{"formula": "GaSc₂YN₄", "sg": "I-4m2, no. 119", "xc": "PET-OMAD-S (machine-learned potential)", "ΔHf [eV atom⁻¹]": -1.43}
{"formula": "Sn₃CdO₄", "sg": "P4mm, no. 99", "xc": "SevenNet-l3i5 (machine-learned potential)", "remark": "doubtful: it includes the strain energy of another functional's geometry", "ΔHf [eV atom⁻¹]": -1.12}
{"formula": "B2 AgCd", "xc": "DFT (PBE)", "ΔHf [eV atom⁻¹]": -0.06, "expt.": "formation enthalpy = -10.9 kJ/mol (298 K)"}
{"formula": "NaInO", "sg": "P4/mmm, no. 123", "xc": "DFT (PBE)", "ΔHf [eV atom⁻¹]": -0.91}
{"formula": "ordered Na₀.₅Li₀.₅TaO₃", "sg": "Amm2, no. 38", "xc": "WC", "remark": "doubtful: it includes the strain energy of another functional's geometry", "ΔHf [eV atom⁻¹]": -2.65}
{"formula": "SnRuCa₂O₆", "sg": "I4/m, no. 87", "xc": "DFT (PBEsol)", "ΔHf [eV atom⁻¹]": -2.05}
{"formula": "WTaTe₄", "sg": "P-6m2, no. 187", "xc": "DFT (PBEsol)", "remark": "doubtful: it includes the strain energy of another functional's geometry", "ΔHf [eV atom⁻¹]": -0.11}
{"formula": "GaCuBaH₆", "sg": "F-43m, no. 216", "xc": "DFT (PBEsol)", "ΔHf [eV atom⁻¹]": -0.12}